First-principles data

We ran PBEsol ΔSCF on r2SCAN+rVV10 geometries on a surface Ga atom (bonded to 4 O, and to N of the adsorbate; 1.9 Å below the adsorbate-free surface's top heavy atom) beside intact adsorbed SiH(NMe2)3 on bare a-InGaZnO₄ (surface coverage 0.86 nm⁻²) (remark: its lab check passed, but had no case like this; one small patch, and a learned potential made the glass; at best metastable, as a reacted form is lower; a bond of the surface opens) and found that its Ga 2p3/2 binding energy shift relative to the substrate peak is -0.06 eV. We ran r2SCAN ΔSCF on r2SCAN+rVV10 geometries on a surface Ga atom (bonded to 3 N, and to O of the adsorbate; 0.1 Å below the adsorbate-free surface's top heavy atom) beside reacted MoO2Cl2 (split into ClMoO2 (on Ga and N) and Cl (on Ga)) on bare GaN(10-10) (coverage 1.01 per nm²) (remark: its lab check passed, but had no case like this; other products may be lower) and found that its Ga 2p3/2 binding energy shift relative to the substrate peak is 0.25 eV, its Ga 2p3/2 core-level shift excluding final-state screening, relative to the same line of the substrate is 0.06 eV and its final-state contribution to the Ga 2p3/2 core-level shift relative to the substrate peak is 0.19 eV. We ran PBEsol ΔSCF on r2SCAN+rVV10 geometries on a surface Ga atom (bonded to 3 O, and to O of the adsorbate; 0.1 Å below the adsorbate-free surface's top heavy atom) beside the adsorbed product of the step MoO2Cl2 → MoO2Cl* + Cl* on bare (010) β-Ga₂O₃ (surface coverage 0.73 nm⁻²) (remark: its lab check passed, but had no case like this; the surface is metastable, as it has a lower form; the product may have lower forms) and found that its Ga 2p3/2 binding energy shift relative to the substrate peak is -0.10 eV.